Computed values

At the r2SCAN ΔSCF on r2SCAN+rVV10 geometries level, an Al atom (in C4H10Al; bonded to 2 C, and to Ge of the surface) of reacted AlEt3 (split into C4H10Al (on Ge) and C2H5 (on Ge)) on pristine p(2×2)-reconstructed Ge(100) with buckled dimers (surface coverage 0.78 nm⁻²) (remark: its lab check passed, but had no case like this; its calibration, in a metal, may not carry over; other products may be lower) shows an Al 2p3/2 binding energy (referenced to the vacuum level of the adsorbate-free surface, calibrated to one measured line) of 77.81 eV.
According to HSE06 on r2SCAN geometries, an In atom (neighbours O at 2.05, 2.06, 2.08, 2.22 and 2.23 Å; nearest metal In at 3.29 Å; 2.56 Å from the defect) at interstitial H (charge +1; as a hydroxyl; nearest metals Ga at 2.4 Å, In at 2.6 Å, In at 2.6 Å, In at 2.7 Å and In at 2.9 Å) in amorphous InGaO_x (In/Ga = 1/1) (remark: such values missed their lab check, which had only other elements; a learned potential made the glass) has an indium-115 quadrupolar coupling C_Q of 212 MHz and an electric field gradient asymmetry parameter of 0.55.
At the rev-vdW-DF2 + harmonic transition-state theory level, outward diffusion of N at the stepped Rh(211) surface (1.4 N atoms/nm², from its most stable site up to 2.15 Å deep to that on the surface) (remark: this method missed its lab check) shows a log₁₀[k(200 °C)/s⁻¹] of 11.0, a log₁₀[k(300 °C)/s⁻¹] of 11.4 and a log₁₀[k(400 °C)/s⁻¹] of 11.6.
According to r2SCAN meta-GGA, Re (space group P63/mmc) (stretched along [10-10], otherwise unconstrained) (remark: in r2SCAN the structure is unstable, or nearly so, even before it's strained) has a deformation energy ΔE at 15% strain in tension of 320.1 meV atom⁻¹, a deformation energy ΔE at 17.5% strain in tension of 411.1 meV atom⁻¹, a deformation energy ΔE at 20% strain in tension of 507.0 meV atom⁻¹, a deformation energy ΔE at 22.5% strain in tension of 605.2 meV atom⁻¹, a deformation energy ΔE at 25% strain in tension of 703.8 meV atom⁻¹ and a deformation energy ΔE at 27.5% strain in tension of 800.0 meV atom⁻¹.
According to PBE0-D3(BJ) on r2SCAN+rVV10 geometries, the reaction La-O + NH3 → La-NH2 + H-O of one molecule with one La-O bond in a-La2O3 (for one 2.34 Å bond chosen as representative, with 7 O around the La under attack and 4 La around the leaving O, at 96°, 102° and 102° to the bond) (remark: the same calculation in r2SCAN+rVV10 missed its lab check on reaction energies; a learned potential made the glass; other bonds change too; the search is unsure in glasses with a metal; the attacked bond doesn't fully break) has an energy of the product minus that of the free molecule plus the empty glass of 0.05 eV.
According to RPBE, Mg at the Σ9 (114)[1-10] symmetric tilt grain boundary in fcc Cu (one solute atom per 1.08 nm²) (remark: the same calculation in r2SCAN missed its lab check) has a ΔE_seg for the most stable segregation site, bulk Cu substitutional reference (negative = attractive) of -0.43 eV.
At the LAK ΔSCF on r2SCAN geometries level, a Ga atom (neighbours O at 1.90, 1.90, 1.93, 2.01 and 2.03 Å; nearest metal Ga at 2.86 Å; 3.57 Å from the defect) at an O vacancy (charge +2; the missing O was bonded to 3 Ga; nearest metals Ga at 1.4 Å, Ga at 2.0 Å, Ga at 2.3 Å, Ga at 2.7 Å and Ga at 3.3 Å) in amorphous Ga2O3 (remark: not checked against measurements; a learned potential made the glass; without the cell's charged background, about 0.2 eV higher per unit of positive charge) shows a Ga 2p core-level binding energy shift relative to the Ga average in the defect-free film of -0.03 eV.
At the r2SCAN+rVV10 level, the polar Pca2₁ phase of ZrO2 with 6.25 cat.% Y and 6.25 cat.% V (stress-free, one Zr28Y2V2O64 SQS, monodomain, 1 = long axis, 3 = polarization direction with fluorite as the nonpolar reference) (remark: functionals disagree widely) shows a clamped-ion piezoelectric coefficient e33 of 0.58 C m⁻² and a piezoelectric tensor component e33, internal-displacement contribution of -3.56 C m⁻².
According to r2SCAN on HSE06 geometries, a hafnium substitutional in C (space group Fd-3m) (charge +1, spin 1/2, about Cs symmetry, nucleus: C with 3 C at 1.46 to 1.53 Å and 1 Hf at 1.89 Å, with the most spin, mean of 2 alike) (remark: in a test radical the isotropic part was over 25% off the all-electron value) has an isotropic ¹³C hyperfine coupling constant of 42.3 MHz and a ¹³C anisotropic hyperfine parameter b (A∥ = a + 2b) of 30.1 MHz.
At the rev-vdW-DF2 on r2SCAN+rVV10 geometries level, one B atom on free-standing monolayer h-BN with a tetravacancy centred on a missing N (the N and its three neighbours) whose 6 edge atoms are O (remark: r2SCAN+rVV10 missed the one such barrier measured; the top is that of leaving the landing site, not of the opening itself; changing places with one of the sheet's atoms may be far easier; partly strain, at r2SCAN+rVV10's lattice constant) shows a barrier height for translocation through the sheet starting from where it lands of 2.38 eV, a transition-state energy for permeation relative to the free atom of -0.09 eV and a penetration TS energy referenced to an adatom on the defect-free sheet of 0.57 eV.
According to harmonic transition-state theory on r2SCAN+rVV10//rev-vdW-DF2, the reaction AlH2(EtCp)* → AlH2* + (EtCp)* on Al/Ru-terminated RuAl(110) (remark: the same calculation in rev-vdW-DF2 missed its lab check on barriers; close to its periodic image, so may depend on the cell's size; the barrier may be too low, as DFT didn't follow the whole path; the slab's lower magnetic state isn't used) has a log10 of the reverse rate constant in s⁻¹ at 300 °C, per site at unit coverages of 3.2 and a log10 of the fraction of gas-phase collisions with the surface that lead to reaction at 300 °C of 0.0.
At the RPBE//rev-vdW-DF2 level, the step CH3OH* → CH3* + OH* on the (0001) surface of ruthenium precovered with 1.9 (Cp) per nm² (surface cell area 1.59 nm²) shows a reverse Ea relative to isolated adsorbed products of 2.29 eV and a transition-state energy referenced to the vapour-phase reactant of 1.92 eV.
According to DD-r2SCAN, Y on Al's site next to a vacancy of O in α-Al2O3 (space group R-3c) (net spin 0 μB at charge +2 and 1 μB at charge +1, in a metastable form at charge +1) (remark: such values missed their lab check) has an Eem^vert (e⁻ capture, initial q = +2) of 3.88 eV, a vertical optical transition energy for electron ionization at q = +1 of 6.95 eV, a vertical emission energy for radiative hole capture at charge state +1 of 3.20 eV and a vertical hole photoionization energy of the defect in charge state +2 of 6.27 eV.
According to LAK on r2SCAN geometries, a Zn atom (bonded to 4 O; 3.74 Å from the defect) at interstitial H (charge -1; as H on metal; nearest metals Zn at 1.7 Å, Ga at 1.7 Å, Zn at 2.7 Å, Zn at 3.0 Å and Zn at 3.1 Å) in amorphous GaZnO_x (Ga/Zn = 1/2) (remark: such values missed their lab check; a learned potential made the glass; usually not the lowest form at this charge) has a ⁶⁷Zn C_Q of 32.5 MHz.
According to optB86b-vdW, a bilayer of H-WSTe (S-W-Te from the bottom) on H-WSTe (Te-W-S from the bottom) sliding from AbA BaB to AbA CbC stacking (registry given bottom first, anions in caps) (remark: not checked against measurements; sensitive to the choice of valence shells) has an interlayer binding energy (in AbA CbC stacking) of 24.67 meV/Å², an E_barrier (sliding from AbA CbC) of 16.29 meV per unit cell, a sliding barrier per area (out of AbA CbC stacking) of 1.683 meV/Å², a barrier to interlayer sliding (initial stacking AbA BaB) of 13.82 meV per unit cell and a peak interlayer shear stress (out of AbA CbC stacking) of 455 MPa.
At the r2SCAN meta-GGA level, the 11 O atoms (those within 4 Å of the defect) at an O vacancy (charge +2; the missing O was bonded to 2 In and 2 Zn; nearest metals In at 2.4 Å, In at 2.7 Å, Zn at 2.7 Å, Zn at 2.7 Å and Zn at 2.7 Å) in amorphous InZnO_x (In/Zn = 1/1) (remark: not checked against measurements; a learned potential made the glass; without the cell's charged background, about 0.2 eV higher per unit of positive charge) shows a mean O 1s binding energy shift in the initial-state approximation, relative to the same atoms without the defect of 0.18 eV.
At the HSE06 hybrid DFT level, a pair made of a vacant boron site and silicon incorporated on the boron sublattice in cubic BN (charge +1, spin 3/2, about Cs symmetry, nucleus: N with 3 B at 1.53 Å, with the most spin) shows a PAW-sphere p spin population of the atom of 0.497 electrons.
At the HSE06 hybrid DFT level, a pair made of a vacant yttrium site and zirconium incorporated on the yttrium sublattice in bixbyite Y2O3 (charge -1, spin 1/2, on the Y site with 6 O at a mean 2.28 Å and the Y site with 6 O at a mean 2.28 Å, about C1 symmetry, nucleus: O with 3 Y at 2.28 to 2.40 Å, with the most spin) (remark: this charge is never the stable one) shows a PAW-sphere p spin population of the atom of 0.686 electrons.
At the one-shot HSE06 on r2SCAN+rVV10 orbitals and geometries level, a free-standing Hf0.5Zr0.5O2 slab (parent phase: monoclinic P21/c, orientation: (111), cation layers: 5) (Hf/Zr alternating plane by plane, after adsorption of 3 NH3 per side per 49 Å² cell) (remark: this method missed its lab check; sensitive to the arrangement of H; the k-mesh can miss a band edge) shows an average bulk-referenced IP of the two surfaces of 5.23 eV.
According to HSE06 hybrid DFT, a pair made of yttrium incorporated on the hafnium sublattice and carbon incorporated on the oxygen sublattice in monoclinic HfO2 (charge +2, spin 1/2, on the O site with 3 Hf at a mean 2.08 Å, about C1 symmetry, nucleus: O with 1 C at 1.41 Å and 3 Hf at 2.22 to 2.52 Å, 1.41 Å from the atom with the most spin) has a PAW-sphere p spin population of the atom of 0.055 electrons.
At the rev-vdW-DF2 level, SiH2I adsorbate on RuSi(110) in the CsCl structure, terminated by both Ru and Si, carrying 7.2 preadsorbed Cl per nm² (surface cell area 0.97 nm²) (remark: the surface itself rearranges; the layer rearranges into a higher form than its reference, and a lower one may exist) shows a sum of net atomic Bader charges over the adsorbate of 0.19 e, an adsorption-induced work function change of -0.04 eV and a highest-frequency harmonic mode of the adsorbate of 2166 cm⁻¹.
According to r2SCAN ΔSCF on r2SCAN+rVV10 geometries, a C atom (in a molecule with no bond to the surface; bonded to 3 H and O; one of 3 alike) of intact adsorbed Si(nPr)(OMe)3 on amorphous SiO2 with 4.1 Si-CH3 per nm² (coverage 0.69 per nm²) (remark: not checked against measurements; one small patch, and a learned potential made the glass) has a core-level C 1s binding-energy shift (relative to C bonded to 3 H and O in gaseous Si(nPr)(OMe)3, a mean over 3 such atoms) of -0.75 eV, an initial-state part of the C 1s shift (relative to C bonded to 3 H and O in gaseous Si(nPr)(OMe)3, a mean over 3 such atoms) of -0.15 eV and a final-state (screening) part of the C 1s shift (relative to C bonded to 3 H and O in gaseous Si(nPr)(OMe)3, a mean over 3 such atoms) of -0.60 eV.
At the r2SCAN+rVV10 level, the etch step (*Si)(*SiH)Si(OH)2 + HF(g) → (*Si)SiF(OH)2 + *SiH2 (HF breaking the Si-Si chain bond; once the site has reacted with 1 H2O) on Si(110) surface with each topmost Si atom bonded to one H atom (1.25 nm² surface cell) shows a dipole change Δμ per cell along the outward surface normal (TS minus starting surface) of -0.09 e Å, a Hirshfeld charge of the reacting F in the TS of -0.14 e, a Hirshfeld charge of the reacting H in the TS of 0.05 e and a change in outward dipole moment per cell from the initial surface to the adsorbed products of 0.09 e Å.
At the DFT (PBEsol) level, the band of the bend of OH bonded to Ga and In (the highest in wavenumber of 4 such; one mode per cell) at the reacting site before the step O-H* + WF6 → O-WF5* + HF on amorphous InGaZnO4 surface carrying 6.9 × 10¹⁴ OH/cm² (cell area 1.2 nm²) (remark: not checked against measurements; one small patch, and a learned potential made the glass; rough, from few k-points) shows an IIR per cell (in-plane, x + y) of 130 km/mol.